Calculations on SbTbZr in I4/mmm, no. 139 with r²SCAN+rVV10 yield a mean Bader charge (Tb) of 1.34 e, a mean Bader charge (Zr) of 0.58 e and a mean Bader charge (Sb) of -1.92 e.

Calculations on PmBiPa2O8 in Pmmm with r2SCAN meta-GGA yield a distance to the next valence band of 1.24 eV.

Calculations on Al4OSi6Sr10 in Immm, no. 71 with r2SCAN meta-GGA yield an interband ε2 (0.5 eV) of 7.2, an interband ε2 (0.75 eV) of 11, an interband ε2 (1 eV) of 7.5, an interband ε2 (1.25 eV) of 9.9, an interband ε2 (1.5 eV) of 8.7 and an interband ε2 (2 eV) of 13.

With r2SCAN meta-GGA, we obtain for Ba3Mg4Si4 in Immm, no. 71 (remark: metallic, and in good metals electrons carry most of the heat) a bulk over shear modulus of 1.33, a longitudinal sound speed of 5.04 km/s, a transverse sound speed of 3.09 km/s, a mean sound speed of 3.41 km/s, a Debye temperature of 343 K and a minimum lattice thermal conductivity of 0.71 W/(m K).

Calculations on C3H10N10O2 in P-1, no. 2 with r²SCAN+rVV10 yield an energy above hull of 324 meV/atom, a cohesive energy of 4.10 eV/atom and a density of 1.71 g/cm³.

With r2SCAN meta-GGA, we obtain for Al2CaIr2 in P4/mbm, no. 127 a colour CIELAB (L*) of 72, a colour CIELAB (a*) of 4, a colour CIELAB (b*) of 5 and a colour CIELAB (C*) of 6.

With r2SCAN meta-GGA, we obtain for Au2Ca6N in P21/c, no. 14 a mean Bader charge (Ca) of 1.27 e, a mean Bader charge (Au) of -2.77 e and a mean Bader charge (N) of -2.09 e.

With r2SCAN meta-GGA, we obtain for Ru3TiV2 in P4/mmm, no. 123 a formation energy of -0.5 eV per atom.